Compound & Space group & Method & Result & experiment \\
\hline
C13H3BBr6F2N2S & P-1 & r2SCAN+SOC & SOC-induced valence-band spin splitting 0.00 meV; α (VB spin splitting) 0.00 eV Å; SOC-induced conduction-band spin splitting 0.00 meV; coefficient α of the linear-in-k spin splitting in the conduction band 0.00 eV Å & - \\
Zr₆PtZn & I4/mmm & r2SCAN meta-GGA & Bader partial charge averaged over Zr sites 0.48 e; Bader partial charge averaged over Pt sites -2.04 e; Bader partial charge averaged over Zn sites -0.84 e & - \\
C₁₂H₁₀HgSe₂ & P2₁/c & r2SCAN+rVV10 shifted to the HSE06 gap & refractive index extrapolated to infinite wavelength 2.06; electronic part of the relative permittivity (εel) 4.26; RI at 589 nm 2.17; Δn (long-wavelength limit) 0.241; refractive-index anisotropy at 589 nm 0.294; Abbe number 13 & - \\
C₂₆H₂₆BrN₃O₃ & P1 & r2SCAN+rVV10 & E_hull 225 meV per atom; cohesive energy 4.95 eV per atom; density 1.48 g/cc & - \\
ErOsB₄ & Pbam & r2SCAN meta-GGA & compression modulus 251 GPa & - \\
rock-salt cesium hydride & Fm3̄m & HSE06 hybrid DFT & computed smallest direct band-gap energy Eg,dir 3.22 eV; computed Eg (with SOC) 3.22 eV & band gap = 4.4 eV (at zero pressure) \\
niobium pentabromide & P1̄ & r2SCAN+rVV10 & electron DOS effective mass 6.2 m_e; electron effective density of states (Nc) at 300 K 3.8e+20 cm^-3; energy difference between the first and second conduction bands 0.04 eV; hole effective mass mp* 3.1 m_e; valence-band density-of-states effective mass 4.6 m_e; effective valence band density of states (300 K) 2.5e+20 cm^-3 & - \\
Mg₁₄ZnSb & P6̄m2 & r2SCAN meta-GGA & spectral width of the indefinite-permittivity range 0.00 eV; mean interband ε″ (800–2500 nm) 87 & - \\
BaNi₂Zn₉ & I4₁/amd & r2SCAN meta-GGA & volume 16 A^3/atom & - \\
ScCoNi2C & P4/mmm & r2SCAN meta-GGA & worst-axis ρ0λ 22.1 ×10⁻¹⁶ Ω m²; transport spin polarisation 43 % & - \\
NiMnIO₆ & C2/c & r2SCAN+U & nearest-neighbour bond length d(I–O) 1.85 angstrom; nearest-neighbour bond length d(Ni–O) 2.00 angstrom; nearest-neighbour bond length d(Mn–O) 2.02 angstrom & - \\
Rb₄CeO₄ & P1̄ & r2SCAN meta-GGA & effective electron mass at 9° to the [11̄0] direction 3.2 m_e; effective electron mass at 26° to the [110] direction 4.4 m_e; electron effective mass along a direction 15° from [001] 5.3 m_e & - \\